Relaxed structures from a DFT study of an O vacancy holding one H in amorphous In-W-Zn oxide (In:W:Zn = 3:1:2)

They can include metastable forms and reference structures, such as a clean host or a free molecule. Learned potentials proposed many of the starting structures, and made any amorphous part.

A periodic cell (HIn30O94W10Zn20, charge +1), relaxed in r2SCAN:
155
Lattice="12.6643 0 0 0 12.6643 0 0 0 12.6643" pbc="T T T"
O 8.98 0.649 0.182
O 2.076 4.52 0.235
O 10.388 8.79 0.241
W 2.442 2.678 0.317
O 3.282 0.939 0.404
O 5.498 11.777 0.399
In 1.954 11.94 0.379
Zn 5.248 1.009 0.46
In 8.184 2.486 0.612
O 8.193 10.111 0.728
W 4.82 7.697 0.754
In 7.923 5.761 0.852
Zn 0.354 5.008 1.198
O 0.468 10.29 1.2
O 9.376 4.271 1.285
O 4.237 5.985 1.39
Zn 10.435 12.63 1.357
O 3.233 8.514 1.549
In 1.117 8.266 1.615
O 6.323 2.034 1.749
In 5.384 4.064 1.676
O 11.985 3.327 1.782
W 9.436 8.991 1.797
In 6.405 10.466 1.822
O 8.414 7.516 1.855
O 1.789 2.45 1.951
O 1.18 6.313 2.344
O 5.761 8.125 2.272
O 9.501 2.076 2.474
O 2.125 11.937 2.488
O 11.831 0.256 2.619
O 6.906 5.241 2.611
W 10.523 3.528 2.707
O 10.02 10.704 2.727
O 10.734 8.15 2.851
Zn 3.085 10.145 2.852
O 7.471 12.117 3.045
In 0.147 11.097 3.084
O 3.921 3.872 3.197
O 10.742 5.45 3.216
In 3.057 5.828 3.176
O 7.954 9.531 3.201
O 4.867 10.556 3.25
In 2.465 1.127 3.441
O 1.405 9.307 3.515
In 6.462 1.173 3.722
In 6.791 6.977 3.725
O 4.393 0.977 4.021
W 8.729 11.12 4.141
O 10.993 3.087 4.447
O 4.822 6.19 4.444
W 10.635 6.832 4.419
O 9.619 12.57 4.636
In 11.652 0.864 4.673
O 6.754 2.968 4.722
O 8.927 7.155 4.663
O 1.043 1.59 4.806
In 5.036 4.109 5.01
In 5.401 9.707 5.012
O 12.195 11.446 4.996
O 2.132 6.509 5.096
O 11.847 8.053 5.113
Zn 1.161 8.17 5.056
O 7.118 10.989 5.315
O 6.513 8.06 5.479
O 9.414 9.952 5.504
O 2.275 11.584 5.485
Zn 4.338 0.438 5.846
O 10.877 5.718 5.873
O 6.366 0.675 6.017
Zn 3.954 6.952 6.027
O 3.596 8.914 5.958
Zn 1.597 4.973 6.052
In 11.449 10.06 6.237
O 3.356 4.187 6.272
Zn 8.149 8.679 6.369
O 4.692 11.163 6.455
In 10.903 3.541 6.611
O 9.343 2.155 6.749
W 2.724 10.458 6.717
O 11.803 1.428 6.766
In 7.319 2.516 6.773
O 1.129 9.407 6.805
In 1.252 1.82 6.886
O 0.389 3.866 7.03
O 6.12 4.318 6.998
O 3.308 1.416 7.077
W 6.727 11.711 7.122
O 8.352 12.244 7.465
O 8.474 7.204 7.569
O 11.112 8.613 7.706
O 6.965 9.959 7.694
O 4.588 6.468 7.773
O 0.327 6.287 7.919
In 6.753 6.153 7.955
In 10.414 6.578 8.01
O 11.19 11.43 7.967
In 10.135 0.654 8.053
In 4.239 4.202 8.183
O 9.953 4.573 8.228
O 2.622 11.295 8.289
O 5.758 12.499 8.477
In 0.376 8.316 8.711
O 7.601 2.266 8.848
O 2.213 3.847 8.854
In 3.57 0.75 9.009
O 1.377 0.994 8.951
W 0.749 4.827 8.999
Zn 10.434 9.948 9.066
O 2.312 8.336 9.426
In 0.167 11.957 9.429
O 4.708 2.537 9.459
Zn 8.731 3.722 9.509
In 4.276 7.499 9.626
O 6.412 7.648 9.566
Zn 7.124 9.454 9.591
O 12.161 3.821 9.747
O 7.101 4.903 9.721
O 11.396 0.931 9.814
O 11.254 7.217 9.939
O 12.304 9.935 9.908
In 6.952 0.696 10.009
O 8.908 12.638 10.045
O 4.681 9.665 10.09
Zn 0.234 2.055 10.187
O 4.289 5.277 10.208
O 9.048 9.474 10.289
O 1.296 5.817 10.419
O 4.287 12.433 10.706
O 6.74 11.079 10.796
In 5.643 3.77 10.886
Zn 7.209 6.492 10.861
Zn 10.032 1.148 11.19
Zn 9.818 7.862 11.159
O 9.376 3.049 11.311
Zn 2.296 8.872 11.296
Zn 12.443 6.737 11.4
W 4.856 10.858 11.424
O 0.717 11.872 11.453
H 6.366 1.446 11.598
Zn 2.963 5.6 11.591
O 8.95 6.234 11.71
In 8.735 11.204 11.668
O 1.238 2.18 11.787
O 3.652 7.45 11.77
Zn 10.269 4.592 11.958
In 12.131 10.167 12.036
O 3.117 10.457 12.112
O 0.644 8.275 12.188
O 10.672 11.551 12.346
O 6.213 6.77 12.545
O 4.265 3.188 12.612
O 6.831 4.037 12.636
O 11.755 5.486 12.575
O 5.418 9.33 12.66

A periodic cell (HIn30O94W10Zn20, charge +1), relaxed in HSE06:
155
Lattice="12.6643 0 0 0 12.6643 0 0 0 12.6643" pbc="T T T"
O 5.404 9.334 0.017
O 9.017 0.693 0.193
O 2.079 4.493 0.23
W 2.433 2.664 0.323
O 10.363 8.787 0.268
O 3.259 0.928 0.371
O 5.495 11.786 0.386
In 1.952 11.927 0.367
Zn 5.227 1.014 0.474
In 8.186 2.502 0.623
O 8.187 10.139 0.731
W 4.822 7.705 0.763
In 7.912 5.766 0.868
Zn 0.359 5.015 1.197
O 0.463 10.279 1.206
O 9.365 4.28 1.302
Zn 10.457 12.618 1.343
O 4.226 5.991 1.382
O 3.232 8.512 1.536
In 1.134 8.265 1.603
O 6.322 2.039 1.749
In 5.378 4.074 1.668
O 11.973 3.329 1.806
O 8.378 7.542 1.842
W 9.406 8.999 1.804
In 6.41 10.506 1.811
O 1.822 2.435 1.961
O 1.206 6.322 2.333
O 5.735 8.097 2.28
O 9.494 2.111 2.506
O 2.126 11.931 2.472
O 11.842 0.235 2.628
O 6.892 5.249 2.611
W 10.522 3.541 2.725
O 9.996 10.705 2.729
Zn 3.093 10.14 2.834
O 10.672 8.158 2.871
In 0.168 11.086 3.086
O 7.469 12.141 3.072
O 3.945 3.897 3.2
O 10.736 5.461 3.223
In 3.073 5.835 3.173
O 7.929 9.559 3.19
O 4.88 10.543 3.23
In 2.464 1.097 3.448
O 1.411 9.296 3.505
In 6.447 1.189 3.722
In 6.771 6.972 3.73
O 4.388 0.976 4.024
W 8.73 11.13 4.135
W 10.612 6.831 4.424
O 11 3.103 4.452
O 4.832 6.186 4.454
O 9.629 12.558 4.635
In 11.67 0.848 4.661
O 6.747 2.964 4.732
O 8.909 7.131 4.663
O 1.053 1.56 4.81
In 5.055 4.123 5.009
Zn 1.151 8.147 5.039
In 5.423 9.742 4.999
O 12.196 11.424 4.987
O 2.148 6.495 5.092
O 11.833 8.046 5.093
O 7.135 11.008 5.323
O 6.505 8.085 5.45
O 9.41 9.954 5.487
O 2.301 11.562 5.476
Zn 4.346 0.444 5.857
O 10.864 5.731 5.869
O 6.372 0.686 6.031
Zn 1.642 4.934 6.036
Zn 3.975 6.966 6.031
O 3.633 8.927 5.955
In 11.43 10.06 6.227
O 3.398 4.168 6.275
Zn 8.133 8.676 6.363
O 4.722 11.172 6.445
In 10.912 3.554 6.611
O 11.805 1.42 6.741
W 2.743 10.444 6.703
O 9.357 2.179 6.773
In 7.332 2.52 6.767
O 1.161 9.393 6.8
In 1.238 1.799 6.887
O 0.397 3.857 7.018
O 6.142 4.325 7.003
O 3.276 1.389 7.086
W 6.741 11.723 7.122
O 8.355 12.265 7.466
O 8.468 7.201 7.573
O 11.137 8.611 7.694
O 6.984 9.984 7.697
O 4.601 6.463 7.782
O 0.316 6.285 7.938
In 10.158 0.65 8.016
In 6.76 6.145 7.977
In 10.408 6.589 8.021
O 11.189 11.424 7.966
In 4.262 4.204 8.184
O 9.974 4.589 8.224
O 2.67 11.273 8.263
O 5.779 12.499 8.477
In 0.394 8.326 8.695
O 7.589 2.282 8.834
O 2.226 3.883 8.822
In 3.56 0.746 9.009
O 1.364 0.961 8.955
W 0.756 4.829 8.991
Zn 10.453 9.921 9.069
O 2.31 8.305 9.431
O 4.692 2.537 9.459
Zn 8.73 3.732 9.498
In 0.127 11.958 9.456
In 4.275 7.483 9.632
O 6.405 7.64 9.571
Zn 7.134 9.441 9.589
O 12.187 3.804 9.717
O 7.088 4.897 9.729
O 11.374 0.931 9.796
O 11.231 7.232 9.942
O 12.319 9.932 9.91
In 6.952 0.721 9.989
O 4.666 9.649 10.116
O 8.874 12.637 10.073
Zn 0.232 2.04 10.192
O 4.298 5.263 10.213
O 9.052 9.478 10.29
O 1.288 5.794 10.421
O 4.291 12.409 10.679
O 6.728 11.043 10.814
In 5.634 3.756 10.889
Zn 7.179 6.474 10.879
Zn 9.996 1.186 11.167
Zn 9.802 7.865 11.178
O 9.366 3.079 11.308
Zn 2.311 8.868 11.299
Zn 12.439 6.743 11.387
W 4.864 10.855 11.414
O 0.692 11.869 11.467
H 6.373 1.47 11.563
Zn 2.969 5.599 11.599
O 8.924 6.243 11.732
In 8.732 11.201 11.662
O 1.213 2.174 11.816
O 3.66 7.444 11.77
Zn 10.251 4.621 11.983
In 12.131 10.161 12.046
O 3.123 10.469 12.112
O 0.642 8.284 12.189
O 10.659 11.518 12.347
O 4.254 3.165 12.622
O 6.816 4.036 12.64
O 11.764 5.492 12.573
O 6.202 6.777 12.562

A periodic cell (HIn30O94W10Zn20, net moment 1 μB), relaxed in r2SCAN:
155
Lattice="12.6643 0 0 0 12.6643 0 0 0 12.6643" pbc="T T T"
W 2.493 2.708 0.186
O 10.461 8.897 0.215
O 8.772 0.5 0.293
O 3.39 0.995 0.331
O 1.985 4.526 0.254
Zn 5.34 0.781 0.415
In 2.063 11.969 0.373
In 8.161 2.446 0.491
O 5.332 11.497 0.498
W 4.808 7.485 0.691
O 8.136 10.095 0.724
In 7.986 5.572 0.826
Zn 0.331 5.221 1.224
O 0.486 10.471 1.217
Zn 10.265 12.611 1.448
O 4.222 5.785 1.479
O 8.437 7.491 1.525
O 3.371 8.224 1.532
In 1.302 8.514 1.615
O 6.223 2.002 1.694
O 1.643 2.341 1.696
O 12.059 3.547 1.719
W 9.408 8.954 1.733
In 5.266 3.946 1.843
In 6.314 10.184 1.833
O 9.632 4.966 2.032
O 5.919 7.9 2.13
O 9.565 2.305 2.186
O 1.224 6.53 2.286
O 2.059 12.254 2.518
O 6.855 5.094 2.554
O 11.663 0.373 2.69
W 10.62 3.653 2.716
O 9.942 10.757 2.657
O 10.59 8.173 2.909
O 7.375 12.032 3.036
In 0.133 11.31 3.085
In 2.981 5.862 3.169
O 7.938 9.418 3.183
O 3.661 3.678 3.292
O 4.825 10.268 3.33
In 2.5 1.554 3.429
Zn 3.061 10.848 3.391
O 1.492 9.516 3.516
O 11.528 5.583 3.551
In 6.363 1.081 3.678
In 6.827 6.836 3.72
O 4.315 0.761 3.984
W 8.671 11.08 4.095
O 4.778 6.079 4.418
O 8.926 6.778 4.408
O 10.978 3.15 4.469
W 10.722 6.842 4.475
O 6.573 2.91 4.632
O 9.54 12.52 4.637
In 11.55 0.943 4.758
O 1.023 1.66 4.824
Zn 1.135 8.268 4.938
O 12.199 11.535 5.035
In 4.889 4.038 5.072
O 2.099 6.596 5.077
O 11.858 8.174 5.122
In 5.46 9.626 5.142
O 7.127 10.935 5.344
O 9.411 9.868 5.429
O 2.424 11.458 5.376
O 6.543 7.923 5.491
Zn 4.298 0.394 5.861
O 6.354 0.648 6.025
Zn 3.913 6.881 6.008
Zn 1.453 5.149 6.117
O 10.831 5.87 6.074
O 3.683 8.86 6.178
In 11.38 10.133 6.238
O 3.199 4.229 6.301
O 9.349 2.166 6.44
Zn 8.142 8.698 6.366
O 4.733 11.164 6.511
In 10.836 3.628 6.635
In 7.349 2.518 6.651
W 2.739 10.398 6.743
O 11.763 1.499 6.829
O 1.13 9.444 6.793
In 1.232 1.897 6.888
O 6.054 4.223 6.971
O 3.324 1.459 7.08
O 0.32 3.917 7.057
W 6.719 11.729 7.184
O 8.372 12.223 7.449
O 8.413 7.239 7.579
O 4.577 6.402 7.731
O 11.064 8.66 7.718
O 6.955 9.949 7.71
In 6.712 6.135 7.898
O 0.456 6.306 7.886
O 11.107 11.495 7.966
In 9.99 0.799 8.083
In 10.318 6.601 8.073
In 4.172 4.096 8.16
O 9.882 4.572 8.31
O 2.633 11.321 8.256
O 5.839 12.536 8.563
O 7.991 2.167 8.664
In 0.3 8.337 8.698
O 1.348 0.992 8.889
O 2.135 3.79 8.888
In 3.551 0.721 9.022
W 0.721 4.842 9.008
Zn 10.394 10.02 9.082
O 2.235 8.297 9.386
In 0.109 11.997 9.402
O 4.767 2.471 9.451
O 7.06 4.924 9.618
In 4.206 7.429 9.568
O 6.349 7.617 9.563
Zn 7.182 9.355 9.574
Zn 8.683 3.715 9.691
O 11.348 0.946 9.79
O 12.097 3.887 9.787
O 11.276 7.219 9.931
O 12.275 9.986 9.915
O 8.771 0.005 10.15
In 6.938 1.077 10.069
Zn 0.173 2.08 10.118
O 4.11 5.234 10.094
O 4.462 9.528 10.104
O 9.053 9.46 10.319
O 1.24 5.843 10.427
O 4.112 12.21 10.667
Zn 7.22 6.488 10.832
In 5.526 3.955 10.887
O 6.629 10.808 10.851
Zn 9.834 7.849 11.211
Zn 2.32 8.881 11.23
Zn 10.107 0.948 11.319
O 7.093 2.83 11.415
O 9.715 2.973 11.439
Zn 12.501 6.909 11.428
W 4.822 10.719 11.398
O 0.782 11.948 11.431
O 1.499 2.268 11.467
H 6.083 0.625 11.588
Zn 2.859 5.554 11.582
O 8.961 6.158 11.638
O 3.625 7.322 11.725
In 8.608 11.234 11.705
Zn 10.562 4.564 11.778
In 12.139 10.307 12.049
O 0.684 8.421 12.221
O 3.106 10.31 12.288
O 10.648 11.708 12.257
O 6.091 6.171 12.441
O 5.469 9.013 12.538
O 4.292 3.362 12.626
O 11.713 5.704 12.591

A periodic cell (HIn30O94W10Zn20, net moment 1 μB), relaxed in HSE06:
155
Lattice="12.6643 0 0 0 12.6643 0 0 0 12.6643" pbc="T T T"
O 5.465 9.171 0.085
O 9.187 0.812 0.172
W 2.43 2.737 0.202
Zn 5.346 1.006 0.273
O 3.377 1.056 0.28
O 1.915 4.53 0.285
O 10.434 8.817 0.26
O 5.461 11.726 0.358
In 2.095 12.001 0.385
In 8.084 2.495 0.455
O 8.222 10.221 0.697
In 7.958 5.663 0.888
W 4.823 7.608 0.851
Zn 0.227 5.157 1.236
O 0.494 10.408 1.246
Zn 10.487 12.636 1.291
O 4.135 5.848 1.489
O 8.329 7.593 1.567
O 3.308 8.315 1.57
O 6.224 2.119 1.74
O 1.625 2.327 1.716
In 1.236 8.437 1.651
W 9.368 8.997 1.736
O 11.927 3.492 1.826
In 5.2 4.024 1.809
In 6.41 10.511 1.775
O 9.611 5.057 2.027
O 9.362 2.441 2.314
O 1.161 6.47 2.304
O 5.792 7.852 2.345
O 2.09 12.218 2.502
O 6.831 5.072 2.569
O 11.743 0.353 2.656
O 9.985 10.751 2.704
W 10.49 3.712 2.793
O 10.504 8.18 2.934
O 7.456 12.166 3.03
O 7.887 9.566 3.121
In 0.165 11.271 3.084
In 2.932 5.818 3.19
O 4.881 10.429 3.216
O 3.647 3.71 3.286
Zn 3.045 10.7 3.284
In 2.507 1.514 3.412
O 1.486 9.474 3.53
O 11.453 5.581 3.604
In 6.413 1.192 3.672
In 6.781 6.719 3.815
O 4.363 0.895 3.959
W 8.735 11.131 4.082
O 10.82 3.151 4.546
O 4.764 6.016 4.466
O 8.893 6.793 4.463
W 10.685 6.874 4.494
O 9.578 12.569 4.643
In 11.612 0.947 4.686
O 1.021 1.682 4.779
O 6.587 2.944 4.761
Zn 1.156 8.243 4.984
In 5.508 9.635 4.954
O 12.205 11.521 5.005
In 4.843 3.994 5.097
O 2.094 6.554 5.082
O 11.859 8.198 5.085
O 7.149 10.947 5.267
O 2.442 11.452 5.343
O 9.419 9.892 5.409
O 6.52 7.95 5.453
Zn 4.329 0.349 5.788
O 6.359 0.632 6.006
Zn 3.928 6.903 6.008
O 3.707 8.87 5.984
Zn 1.42 5.114 6.123
O 10.818 5.958 6.099
In 11.405 10.112 6.2
O 3.147 4.152 6.3
Zn 8.121 8.668 6.335
O 4.79 11.106 6.412
O 11.764 1.463 6.748
In 10.815 3.601 6.68
W 2.82 10.389 6.669
In 1.231 1.887 6.847
In 7.237 2.481 6.777
O 1.23 9.408 6.797
O 9.276 2.205 6.876
O 3.262 1.333 6.987
O 5.997 4.279 7.029
O 0.267 3.893 7.055
W 6.776 11.685 7.095
O 8.414 12.197 7.332
O 8.349 7.24 7.633
O 7.023 9.926 7.649
O 11.125 8.654 7.703
O 4.504 6.421 7.77
O 0.496 6.306 7.901
O 11.238 11.444 7.949
In 10.152 0.634 8.034
In 6.66 6.098 7.994
In 10.288 6.652 8.075
In 4.079 4.183 8.163
O 2.78 11.262 8.205
O 9.839 4.638 8.267
O 5.911 12.448 8.496
In 0.353 8.346 8.695
O 7.402 2.334 8.848
In 3.554 0.649 8.931
O 1.374 0.928 8.858
O 2.062 3.789 8.873
W 0.701 4.881 9.054
Zn 10.485 9.995 9.077
O 4.492 2.476 9.338
Zn 8.62 3.721 9.487
O 2.222 8.252 9.477
Zn 7.257 9.232 9.472
In 0.14 11.999 9.496
In 4.166 7.395 9.644
O 6.302 7.566 9.579
O 11.451 0.997 9.795
O 12.051 3.925 9.764
O 6.991 4.882 9.779
O 11.281 7.201 9.93
O 12.336 9.976 9.931
O 9.03 12.663 9.872
Zn 0.277 2.144 10.019
In 7.052 0.752 10.056
O 4.168 5.19 10.156
O 4.411 9.52 10.178
O 9.106 9.451 10.265
O 1.283 5.796 10.476
O 4.388 12.301 10.617
In 5.506 3.653 10.72
O 6.66 10.571 10.786
Zn 7.074 6.46 10.941
Zn 10.088 1.176 11.153
Zn 9.842 7.859 11.217
O 9.375 3.147 11.277
Zn 2.383 8.881 11.325
Zn 12.518 6.854 11.445
W 4.904 10.738 11.38
O 1.41 2.282 11.524
O 0.786 11.916 11.495
In 8.69 11.24 11.577
O 6.474 2.131 11.685
Zn 10.339 4.701 11.687
Zn 3.002 5.545 11.726
O 8.887 6.229 11.675
H 7.233 12.58 11.657
O 3.682 7.354 11.8
In 12.185 10.233 12.072
O 0.692 8.38 12.242
O 3.17 10.425 12.257
O 10.653 11.541 12.254
O 11.672 5.616 12.539
O 4.2 3.453 12.609
O 6.111 6.391 12.625

A periodic cell (HIn30O94W10Zn20, charge -1), relaxed in r2SCAN:
155
Lattice="12.6643 0 0 0 12.6643 0 0 0 12.6643" pbc="T T T"
W 2.496 2.712 0.166
O 10.453 8.908 0.22
O 8.753 0.593 0.266
O 3.377 0.993 0.279
O 2.002 4.532 0.268
Zn 5.342 0.784 0.395
In 8.163 2.583 0.424
In 2.05 11.98 0.373
O 5.319 11.498 0.505
W 4.863 7.475 0.691
O 8.119 10.072 0.737
In 8.02 5.383 0.875
Zn 0.334 5.253 1.216
O 0.491 10.489 1.217
Zn 10.242 0.056 1.446
O 4.246 5.761 1.456
O 8.46 7.406 1.456
O 3.396 8.174 1.573
In 1.352 8.549 1.605
O 6.157 1.965 1.713
O 1.657 2.331 1.678
W 9.376 8.885 1.734
O 12.117 3.604 1.769
In 5.297 3.937 1.84
In 6.305 10.192 1.848
O 5.938 7.918 2.142
O 9.668 2.299 2.168
O 9.655 4.996 2.255
O 1.225 6.565 2.265
O 2.044 12.288 2.515
O 11.651 0.377 2.708
O 6.823 5.113 2.659
O 9.935 10.743 2.667
W 10.669 3.643 2.766
O 10.579 8.151 2.908
O 7.361 11.982 3.034
In 2.999 5.921 3.13
In 0.133 11.322 3.087
O 7.951 9.351 3.178
O 3.668 3.675 3.288
O 4.812 10.263 3.341
In 2.51 1.598 3.436
Zn 3.08 10.935 3.412
O 1.504 9.552 3.516
O 11.634 5.626 3.64
In 6.326 1.041 3.659
In 6.855 6.861 3.742
O 4.281 0.685 3.975
W 8.696 11.058 4.076
O 4.745 6.129 4.42
O 11.032 3.144 4.515
O 8.948 6.806 4.469
W 10.752 6.857 4.516
O 6.543 2.869 4.626
O 9.517 12.515 4.637
In 11.542 0.945 4.777
O 1.022 1.661 4.826
Zn 1.146 8.288 4.919
In 4.915 4.087 5.038
O 12.189 11.543 5.04
O 2.073 6.604 5.06
O 11.868 8.214 5.13
In 5.434 9.59 5.146
O 7.121 10.879 5.341
O 9.423 9.865 5.427
O 2.404 11.466 5.393
O 6.542 7.912 5.524
Zn 4.3 0.382 5.866
O 6.351 0.611 5.998
Zn 3.863 6.86 6.027
Zn 1.437 5.14 6.076
O 10.855 5.898 6.124
O 3.649 8.847 6.18
O 3.215 4.262 6.274
In 11.388 10.139 6.254
O 9.357 2.169 6.394
Zn 8.153 8.692 6.36
O 4.718 11.136 6.509
In 7.35 2.499 6.615
In 10.835 3.635 6.66
O 11.758 1.495 6.849
O 1.112 9.46 6.809
W 2.729 10.4 6.753
In 1.222 1.902 6.89
O 6.072 4.236 6.947
O 0.323 3.922 7.041
O 3.304 1.444 7.061
W 6.728 11.691 7.158
O 8.38 12.189 7.422
O 8.409 7.26 7.607
O 4.569 6.406 7.745
O 11.053 8.667 7.733
O 6.95 9.929 7.732
In 6.712 6.145 7.907
O 0.508 6.321 7.88
O 11.101 11.502 7.967
In 9.97 0.804 8.072
In 4.177 4.117 8.133
In 10.298 6.597 8.106
O 9.835 4.565 8.304
O 2.626 11.323 8.267
O 5.835 12.509 8.532
O 8.011 2.088 8.61
In 0.29 8.345 8.716
O 1.335 1.003 8.895
O 2.151 3.797 8.861
In 3.531 0.715 9.008
W 0.753 4.867 9.004
Zn 10.378 10.037 9.088
O 4.731 2.463 9.388
O 2.235 8.303 9.389
In 0.092 12.01 9.414
O 7.047 4.91 9.606
In 4.213 7.419 9.597
O 6.356 7.6 9.596
Zn 7.182 9.342 9.601
Zn 8.639 3.651 9.686
O 12.099 3.916 9.734
O 11.335 0.95 9.785
O 11.312 7.213 9.928
O 12.255 10 9.931
In 6.957 0.978 10.037
Zn 0.141 2.106 10.11
O 4.134 5.218 10.11
O 4.468 9.524 10.111
O 8.792 12.608 10.14
O 9.055 9.463 10.336
O 1.264 5.835 10.446
O 4.091 12.191 10.647
In 5.529 3.866 10.835
Zn 7.238 6.443 10.859
O 6.626 10.82 10.864
O 7.13 2.74 11.242
Zn 9.842 7.852 11.216
Zn 2.32 8.876 11.236
Zn 10.08 0.972 11.308
O 9.753 2.985 11.342
W 4.813 10.72 11.405
O 0.758 11.961 11.44
H 6.008 0.628 11.549
O 1.478 2.305 11.452
Zn 12.517 6.904 11.452
Zn 2.902 5.548 11.609
O 8.998 6.16 11.602
Zn 10.499 4.637 11.694
O 3.621 7.334 11.735
In 8.613 11.231 11.742
In 12.112 10.318 12.069
O 0.677 8.439 12.223
O 3.095 10.313 12.299
O 10.632 11.737 12.299
O 6.102 6.236 12.465
O 5.456 9.03 12.543
O 4.303 3.352 12.596
O 11.699 5.694 12.584

A periodic cell (HIn30O94W10Zn20, charge -1), relaxed in HSE06:
155
Lattice="12.6643 0 0 0 12.6643 0 0 0 12.6643" pbc="T T T"
O 8.817 0.659 0.245
O 3.354 0.991 0.246
W 2.477 2.704 0.174
O 10.426 8.903 0.247
O 1.998 4.513 0.256
Zn 5.336 0.809 0.371
In 8.172 2.623 0.416
In 2.054 11.965 0.365
O 5.317 11.509 0.483
W 4.856 7.503 0.717
O 8.119 10.098 0.738
In 8.007 5.401 0.908
Zn 0.335 5.235 1.217
O 0.494 10.454 1.227
Zn 10.275 0.051 1.421
O 4.224 5.794 1.464
O 8.437 7.433 1.491
O 3.377 8.217 1.531
In 1.327 8.505 1.609
O 6.126 1.992 1.71
O 1.692 2.337 1.707
O 12.109 3.599 1.81
In 5.275 3.964 1.816
W 9.355 8.902 1.751
In 6.307 10.227 1.829
O 9.672 2.32 2.206
O 5.903 7.934 2.171
O 9.652 4.999 2.263
O 1.251 6.536 2.276
O 2.058 12.249 2.502
O 11.676 0.358 2.704
O 6.795 5.121 2.665
O 9.923 10.753 2.676
W 10.66 3.657 2.789
O 10.554 8.177 2.917
In 0.136 11.3 3.078
O 7.38 12.04 3.06
In 3.007 5.877 3.156
O 7.931 9.405 3.165
O 3.693 3.715 3.291
O 4.832 10.314 3.322
In 2.502 1.54 3.438
Zn 3.045 10.824 3.376
O 1.489 9.507 3.511
In 6.332 1.09 3.644
O 11.609 5.649 3.644
In 6.832 6.859 3.744
O 4.303 0.774 3.998
W 8.699 11.09 4.076
O 4.763 6.117 4.435
O 11.023 3.148 4.53
O 8.939 6.815 4.46
W 10.732 6.873 4.515
O 9.54 12.517 4.644
O 6.575 2.874 4.658
In 11.579 0.937 4.753
O 1.031 1.648 4.823
Zn 1.138 8.257 4.942
In 4.95 4.087 5.033
O 12.195 11.523 5.022
O 2.098 6.584 5.069
O 11.851 8.222 5.118
In 5.459 9.641 5.112
O 7.136 10.915 5.34
O 9.414 9.882 5.42
O 2.425 11.44 5.373
O 6.532 7.956 5.477
Zn 4.317 0.386 5.87
O 6.357 0.627 6.026
Zn 3.907 6.885 6.026
Zn 1.488 5.091 6.063
O 10.842 5.925 6.113
O 3.688 8.864 6.148
In 11.368 10.148 6.241
O 3.259 4.228 6.265
Zn 8.129 8.698 6.356
O 9.363 2.194 6.461
O 4.742 11.143 6.499
In 7.354 2.495 6.644
In 10.849 3.645 6.655
W 2.754 10.393 6.73
O 11.767 1.478 6.819
O 1.161 9.433 6.803
In 1.209 1.874 6.891
O 0.333 3.908 7.026
O 6.09 4.24 6.966
O 3.258 1.392 7.063
W 6.743 11.709 7.16
O 8.387 12.207 7.423
O 8.399 7.246 7.595
O 11.084 8.675 7.722
O 6.971 9.95 7.723
O 4.588 6.407 7.755
O 0.492 6.314 7.89
In 10.001 0.791 8.04
In 6.725 6.12 7.952
O 11.113 11.498 7.966
In 4.185 4.132 8.125
In 10.3 6.619 8.09
O 2.652 11.303 8.235
O 9.858 4.594 8.275
O 5.861 12.499 8.533
O 7.979 2.092 8.635
In 0.308 8.351 8.712
O 2.156 3.821 8.833
O 1.318 0.975 8.906
In 3.512 0.707 9.003
W 0.755 4.868 8.994
Zn 10.399 10.02 9.087
O 4.684 2.462 9.357
O 2.232 8.27 9.409
In 0.065 12.01 9.45
Zn 8.665 3.663 9.637
O 7.051 4.886 9.641
In 4.22 7.409 9.607
O 6.359 7.581 9.604
Zn 7.175 9.333 9.591
O 12.111 3.904 9.689
O 11.316 0.951 9.777
O 11.298 7.229 9.918
O 12.267 9.998 9.938
In 6.976 0.954 10.052
Zn 0.136 2.104 10.102
O 4.156 5.205 10.107
O 4.476 9.508 10.126
O 8.786 12.585 10.15
O 9.056 9.462 10.323
O 1.26 5.806 10.444
O 4.095 12.166 10.61
In 5.505 3.81 10.807
Zn 7.2 6.42 10.898
O 6.625 10.797 10.873
Zn 9.832 7.864 11.223
Zn 10.037 1.012 11.28
O 7.041 2.671 11.313
O 9.711 3.035 11.293
Zn 2.33 8.852 11.26
Zn 12.51 6.89 11.433
W 4.818 10.719 11.392
H 5.983 0.552 11.503
O 1.422 2.293 11.501
O 0.739 11.947 11.464
Zn 2.918 5.542 11.611
O 8.976 6.19 11.632
Zn 10.436 4.688 11.719
O 3.64 7.323 11.734
In 8.633 11.207 11.727
In 12.116 10.3 12.084
O 0.668 8.424 12.23
O 3.103 10.328 12.277
O 10.627 11.693 12.305
O 6.101 6.273 12.519
O 4.271 3.351 12.589
O 11.71 5.682 12.581
O 5.448 9.041 12.559
